Ti2WS2Se4 (Cm) / MS0 (remark: doubtful: it includes the strain energy of another functional's geometry) / heat of formation: -0.90 eV atom⁻¹
Zn6Ni3RhCo2 (Immm) / LDA (VWN) / density of electronic states g(E) within roughly 0.4 eV on either side of the Fermi level: 0.741 states/eV per atom
Pt2ZrMgSr (I-4m2) / PET-OMat-S (machine-learned potential) / heat of formation: -0.83 eV atom⁻¹
ordered AlP0.25As0.75 (I-42m) / WC / volume: 22.5 Å3/atom
ordered GaSe0.5S0.5 (R3m), +0.5% uniaxial deformation along [1-100] / SevenNet-l3i5+D3(BJ) (machine-learned potential) / lowest zone-centre optic mode frequency (negative when imaginary): 14.41 cm-1
PbSnGe7Si (Cm) / BLYP / heat of formation: 0.09 eV atom⁻¹
MgRb4P2 (R-3m) / r²SCAN (remark: without LO-TO splitting) / maximum zone-center phonon frequency (no LO-TO splitting): 473 cm-1
Sc2Se3 (Immm), +1% uniaxial deformation along [010] / WC / calculated min. direct gap: 1.186 eV [measured: unstrained Sc2Se3 (Fddd): band gap = 2.13 eV]
HfK2H6 (P-62m), ε_biax = +1% in the (0001) plane / HSE / calculated band gap Eg: 4.92 eV
Sn3S5Se (P3m1), cell parameters taken from V3S5Se / rVV10 / lowest zone-centre optic mode frequency (negative when imaginary): 25.38 cm-1
VSi2C3 (P3m1) / HSE / magnetic moment per atom: 0.17 μ_B/atom
In2Ru2LaB (P4/mmm) / HSE / lowest zone-centre optic mode frequency (negative when imaginary): 58.78 cm-1